{"compound": "Co5Pt2PdNi2", "space_group": "No. 123", "method": "DFT (PBEsol)", "E_form [eV atom⁻¹]": 0.0}
{"compound": "Au2CdSiSeTe3", "space_group": "No. 1", "method": "DFT (PBEsol)", "volume [A^3/atom]": 29}
{"compound": "BaCaCu4O6", "space_group": "No. 11", "method": "PBEsol+DMFT", "remark": "doubtful: the run may have ended in a false, metastable or unconverged electronic or spin state", "maximum dynamically screened moment of a d shell in the paramagnetic state [μB]": 0.033, "max. instantaneous d moment [μB]": 0.465, "quasiparticle mass renormalisation": 1.010}
{"compound": "Zn2CdMg4STe6", "space_group": "No. 8", "method": "DFT (r2SCAN)", "directionally averaged hole effective mass (harmonic mean) [m₀]": 0.413}
{"compound": "Hf3MnCo2", "space_group": "P-3m1", "method": "PET-OMat-S (machine-learned potential)", "bulk modulus B_0 [GPa]": 156}
{"compound": "BaSrLi2S2F2", "space_group": "No. 99", "method": "SevenNet-0 (machine-learned potential)", "wavenumber of the lowest-lying optical phonon at the Brillouin zone centre (negative if imaginary) [cm⁻¹]": 77.96}
{"compound": "Hf3Cu", "space_group": "No. 123", "method": "hybrid DFT (HSE06)", "E_form [eV atom⁻¹]": 0.0}
{"compound": "inverse Heusler Fe2CoGe", "method": "DFT-LDA", "wavenumber of the lowest-lying optical phonon at the Brillouin zone centre (negative if imaginary) [cm⁻¹]": 223.8}